{"compound": "monoclinic zirconia", "system": "O monovacancy (V(O)), O site with 4 Zr ligands, mean bond length 2.21 Å, net spin moment 0 μB when the charge is 0 and 1 μB when it is -1", "method": "r2SCAN", "remark": "the host also self-traps holes; such values missed their lab check", "photoluminescence linewidth at 0 K for recombination of a valence-band hole with the defect in charge state -1 [eV]": 0.46}
{"compound": "wurtzite gallium nitride", "space_group": "P6_3mc, hexagonal", "system": "N-on-Ga antisite (N(Ga)), total magnetization (μB): 1 for q = -1, 2 for q = -2", "method": "HSE06", "remark": "the spin is unsure; such values missed their lab check", "photoluminescence linewidth at 0 K for recombination of a valence-band hole with the defect in charge state -2 [eV]": 0.46}
{"compound": "monoclinic hafnium oxide", "space_group": "P2_1/c, monoclinic", "system": "Hf-site Os (Os(Hf)), total magnetization (μB): 3 for q = +1, 2 for q = 0", "method": "HISS", "remark": "such values missed their lab check", "emission FWHM at 0 K for electron capture in charge state +1 [eV]": 0.54}
{"compound": "alpha-quartz SiO2", "space_group": "P3221", "system": "S on O's site, net spin 1 μB at charge +1 and 0 μB at charge 0", "method": "HISS", "remark": "such values missed their lab check", "emission FWHM at 0 K for electron capture in charge state +1 [eV]": 0.67, "photoluminescence linewidth at 0 K for recombination of a valence-band hole with the defect in charge state 0 [eV]": 0.65}